Computed values

With PBEsol on r2SCAN geometries, we obtain for an extra Pb atom in organosilicate glass (SiCOH) with CH2 as a quarter of its bridges (charge +2, Fermi level at mid-gap, mean over cells' lowest sites) (remark: not checked against measurements; the glass is a bond-switching model) an insertion energy relative to bulk Pb of 3.45 eV and an insertion energy relative to an isolated Pb atom of 0.10 eV.
Calculations on a pair made of a boron dopant on a silicon site and a germanium dopant on a silicon site in quartz (SiO2) [P3221] (spin-polarized, total moment 1 μB at charge state -2 and 0 μB at charge state -3, not the lowest-energy structure but a metastable one at charge state -3) with DD-r2SCAN (remark: one charge is never the lowest (negative U); the pair isn't bound at some charges; an unsure charge correction) yield a generalized coordinate change ΔQ, charge states -2/-3 of 4.80 amu^½ Å and a largest atom displacement on changing charge state, -2/-3 of 0.75 angstrom.
With r2SCAN+rVV10, we obtain for the added Ga atom (originally bonded to 6 F) carrying 1 NH3 on GaF3(01-12) with an extra GaF3 formula unit (2.01 nm² supercell) a Bader charge on Ga of 2.05 e, a total ligand charge by Bader partitioning of 0.25 e, an outward displacement of the Ga atom of 0.68 angstrom, a minimum Ga-surface bond length of 1.82 angstrom and a number of remaining Ga–surface bonds of 2.
Calculations on the band of the up-and-down vibration of H bonded to three Mo (mixed with the in-plane vibration of H bonded to three Mo; one mode per cell) at the reacting site after the step OH* → O* + H* (earlier: OH is adsorbed alone) on bare Mo(110) (1.1 nm² cell) with r2SCAN+rVV10 (remark: the product may have lower forms) yield a weight of the assigned motion in the band of 67 %.
With PBEsol on HSE06 geometries, we obtain for F on O's site next to Nb on Hf's site in monoclinic HfO2 [P21/c] (charge -1, spin 1/2, on the O site with 3 Hf at a mean 2.08 Å, about C1 symmetry, nucleus: Nb with 6 O at 2.10 to 2.28 Å and 1 F at 2.24 Å, part of the defect and with the most spin) (remark: not checked against measurements; this charge is never the stable one; the sign means little, as η is near 1) a ⁹³Nb quadrupolar coupling constant (CQ) of 32.2 MHz.
Calculations on an O vacancy near the interface of a-SiO2 on ML MoS2 (8.0 Å into the amorphous SiO2 from interface 1, total charge 0, reaction: Si-Si + a free H atom → Si• + H-Si, or a bridge of H) with r2SCAN+rVV10 + harmonic transition-state theory (remark: one path at one site in one model; may include a change elsewhere in the stack; only H's modes are counted; no tunnelling; not checked against measurements) yield a kr,H/kr,D at 125 °C of 4.0 and a kr,H/kr,D at 400 °C of 2.2.
Calculations on one rhodium atom incorporated on the iridium sublattice of IrAl at 0.3 Å below the Al/Ir-terminated (110) face with r2SCAN+rVV10 on rescaled rev-vdW-DF2 geometries (remark: the same calculation in rev-vdW-DF2 missed its lab check on pure metals) yield an E_f(Rh_Ir) with respect to solid Rh and Ir of -0.23 eV and an energy of segregation from the corresponding site 4.4 Å deep to this site (negative if favorable) of -0.04 eV.
With hybrid DFT (HSE06), we obtain for near-interface H interstitial in Si2N2O/Si(001) (5.6 Å deep in the Si from interface 1, bonds to 2 Si at charge +1 vs. 1 Si at charge -1) (remark: one site in one model; its depth differs with its charge; this method missed its lab check; includes rebonding) an offset ΔQ of the potential energy minima in the configuration coordinate diagram, +1/-1 of 4.8 amu^½ Å.
With hybrid DFT (HSE06), we obtain for a pair made of a nitrogen dopant on an oxygen site and a nitrogen dopant on an oxygen site in InGaZnO4 [P2/m] (Ga and Zn ordered in rows, charge -1, spin 1/2, on the O site with 2 Ga and 2 Zn at a mean 2.03 Å and the O site with 2 Ga and 2 Zn at a mean 2.03 Å, about C1 symmetry, nucleus: Ga with 2 N at 1.87 to 1.94 Å and 2 O at 1.90 to 1.98 Å, 1.94 Å from the atom with the most spin) (remark: the isotropic part lacks core polarization) a principal value of A(⁶⁹Ga) closest to zero of -94.6 MHz, a ⁶⁹Ga principal hyperfine coupling constant (second largest in magnitude) of -97.7 MHz and a ⁶⁹Ga principal hyperfine coupling constant (largest in magnitude) of -101 MHz.
With r2SCAN+rVV10 on rescaled rev-vdW-DF2 geometries, we obtain for inward oxygen diffusion at WSi2(112) (tetragonal phase, Si-terminated) (θ_O = 4.8 nm⁻² (4 atoms/cell), least-bound adatom, IS: lowest on-surface minimum, FS: lowest subsurface minimum at depth ≤ 2.15 Å, rest of the adlayer still adsorbed) (remark: not checked against measurements; a lower route may have been missed; the saddle leads to a state with another adatom moved; not the effective barrier, as the route passes a lower minimum that would trap the atom) an ETS − EIS without zero-point energy of 2.89 eV.
Calculations on interstitial H close to the interfaces between SiO2 and both polar basal faces of 4H-SiC (model 3) (3.1 Å into a-SiO2 from interface 1 (Si-face 4H-SiC(0001)/SiO2), coordinated by 1 O in charge state +1, by 1 Si in charge state -1) with hybrid DFT (HSE06) (remark: one site in one model; its depth differs with its charge; this method missed its lab check; includes rebonding) yield an offset ΔQ of the potential energy minima in the configuration coordinate diagram, +1/-1 of 10.3 amu^½ Å.
With optB88-vdW on rev-vdW-DF2 geometries, we obtain for an ordered monolayer of the alcohol C8H18O (R-OH → RO* + H*, R = octyl, H* on a surface anion) on bare rutile SnO2(110) (remark: not checked against measurements; sensitive to the slab's thickness; a small difference, which magnifies errors; at one density or more, protons moved, so the layer isn't quite the equation's product) a differential reaction energy per molecule from 3.11 to 4.66 molecules/nm² (negative = favorable) of -1.5 eV.
With DFT (r2SCAN), we obtain for an O atom (bonded to 1 Ga and 2 Zn; 1.56 Å from the defect) at interstitial H (charge -1; as a hydroxyl; nearest metals Zn at 2.4 Å, Zn at 2.5 Å, Ga at 2.6 Å, Zn at 2.7 Å and Ga at 2.9 Å) in amorphous Ga-Zn oxide (Ga:Zn = 1:1) (remark: not checked against measurements; a learned potential made the glass; metals trap two of the electrons; without the cell's charged background, about 0.2 eV higher per unit of positive charge; with the core hole its sign may differ) an initial-state O 1s core-level binding energy shift relative to the O average in the defect-free film of -0.15 eV and an O 1s binding energy shift without final-state effects, relative to the same atom in the absence of the defect of -0.09 eV.
Calculations on an intermediate of the gas-phase ligand exchange TaF5 + Ga(CH3)3 → Ta(CH3)F4 + Ga(CH3)2F (singlet, with both the old and the new bonds) with ωB97M-V//ωB97X-D3(BJ) (remark: not checked against measurements) yield a 298 K enthalpy referenced to the isolated reactants of -62.8 kJ/mol.
With DFT (r2SCAN), we obtain for an O atom (neighbours In at 2.06 Å (which has 5 O), In at 2.17 Å (6 O), In at 2.20 Å (5 O), In at 2.27 Å (5 O); 2.39 Å from the defect) at an O vacancy holding one H (charge +1; as H on metal; the missing O was bonded to 4 In; nearest metals In at 1.9 Å, In at 2.1 Å, In at 2.4 Å, In at 2.6 Å and In at 3.3 Å) in amorphous In-Zn oxide (In:Zn = 2:1) (remark: such values missed their lab check; a learned potential made the glass) an electric quadrupole coupling constant C_Q of the O-17 nucleus of 2.14 MHz and a quadrupole asymmetry parameter η of 0.15.
Calculations on the etch step *AlCl + *O + HF(g) + HF(g) → *AlCl-F + *O-H + HF(g) (HF splitting its H-F bond over AlCl and O, with a second HF as the proton's relay) on alpha-Al2O3 (0001) after chlorination, with 5.1 singly coordinated Cl and 5.1 bridging OH per nm² (cell area 1.37 nm²) with RPBE//r2SCAN+rVV10 (remark: not checked against measurements; a higher saddle may lie on the way; the saddle covers only a later part of the step) yield an energy barrier from the adsorbed reactants to the transition state of 0.35 eV.